| crystal | symmetry | functional | result |
|---|---|---|---|
| monoclinic Ba6Pd2Cu | No. 12 | r2SCAN+rVV10 | elastic constant C11 17.1 GPa; elastic constant C12 10.6 GPa; elastic constant C13 9.3 GPa; elastic constant C22 26.3 GPa; elastic constant C23 8.2 GPa; elastic constant C33 20.8 GPa |
| Hf3Pd2Zn | P4mm | r2SCAN | elastic constant C11 200 GPa; elastic constant C12 104 GPa; elastic constant C13 128 GPa; elastic constant C33 174 GPa; elastic constant C44 65.2 GPa; elastic constant C66 73.6 GPa |